Q: What does PBE0-D3(BJ) on r2SCAN+rVV10 geometries give for the reaction Y-O + H2O → Y-OH + H-O of one molecule with one Y-O bond in amorphous-phase Y2Si2O7 (for a single typical 2.19 Å bond, target Y 7-fold coordinated by O, leaving O attached to 1 Si and 2 Y at 108° and 141° to the bond) (remark: a learned potential made the glass; the attacked bond doesn't fully break)?
A: The calculated band gap Eg at Γ for the transition structure is 6.62 eV and the calculated Γ-point band gap of the product supercell is 6.65 eV.

Q: What does DD-PBE0 give for interstitial F in amorphous InGaZnO4 (cooled at 270 K/ps) (at a site where it rests at charge -1 as a fluoride ion, with F bonded to In at 2.12 Å, In at 2.21 Å, Fermi level at the conduction band minimum, against ½F2) (remark: a learned potential made the glass; not checked against measurements; one site in one model)?
A: The E_f (q = -1) is -3.78 eV.